Simulation summary

A hydrogen interstitial defect in M-yttrium orthoniobate was studied in DFT-HSE06 (remark: further charges may be stable), where its E(+1/-1) - E_VBM equals 4.08 eV and its E_CBM - E(+1/-1) equals 1.16 eV.
Within DFT-HSE06, the (1 0 0) facet of F3GaH3N (space group Aem2) (terminated by half a plane of F over H, from the bulk band edges) is found to have an electron affinity (EA) of 2.04 eV.
NaOH·H2O (space group Pbca) was studied in r2SCAN+rVV10, where its calculated monolayer band gap equals 4.99 eV and its calculated lowest single-layer direct bandgap equals 5.00 eV.
Within DD-RSH-CAM, a hydrogen vacancy defect in B2H10LiN2Na (space group P-1) (Wyckoff site 2i, x = 0.47, y = 0.59, z = 0.62) (remark: further charges may be stable) is found to have an E(+1/0) - E_VBM of 5.40 eV, an E_CBM - E(+1/0) of 2.78 eV, an E(0/-1) - E_VBM of 6.76 eV and an E_CBM - E(0/-1) of 1.42 eV.
An aluminum-for-zinc substitution in K2Zn(H2P2O7)2·2H2O (space group P-1) was studied in r2SCAN with HSE06 band edges (remark: further charges may be stable), where its no. of unpaired e⁻ (charge +1) equals 0.00 and its no. of unpaired e⁻ (charge 0) equals 1.
Within DFT-HSE06, the (011) surface of CsGdSiS4 (space group P212121) (ending in half a plane of S over half a plane of Gd, S, Si, half a plane of S and S, from the bulk band edges) is found to have an IP of 6.43 eV.
The (0 0 1) facet of BiPSr2Zn (space group P2_1/m) (terminated by Sr over Bi) was studied in r2SCAN+rVV10, where its outward displacement of the outermost Sr atoms relative to the slab centre equals -0.23 angstrom.
Within r2SCAN+rVV10 with HSE06 band edges, a hydrogen interstitial defect in Bi3GaS6 (space group Cmc2_1) (Δμ at the growth limit of lowest defect ΔHf) is found to have a formation energy (charge +1, Fermi level at VBM) of -0.46 eV and a formation energy (charge -1, Fermi level at VBM) of 2.83 eV.
Within r2SCAN with HSE06 band edges, a bismuth-on-hafnium antisite defect in Bi6HfO16P2 (space group C2) is found to have an E(-1/-3) - E_VBM of 4.01 eV and an E_CBM - E(-1/-3) of 0.11 eV.
Within DFT-HSE06, Fe migration by the interstitial mechanism in C (diamond-cubic, charge +1, unpaired electrons: 1) is found to have an activation energy for 3D migration of 1.13 eV.
N on Te's site in Cu2HgGeTe2Se2 (space group C2) (in the growth that favours it most) was studied in r2SCAN+rVV10 with HSE06 band edges, where its defect formation enthalpy with the Fermi energy at midgap equals 2.92 eV.
Within DFT-r2SCAN, the (01-120) facet of As4Ga4SZn (space group R3m) (terminated by As4Ga4SZn over As4Ga4SZn) is found to have a surface energy averaged over both terminations of 0.67 J/m2 and an average of the principal surface stresses (mean of both faces, tension positive) of 0.6 N/m.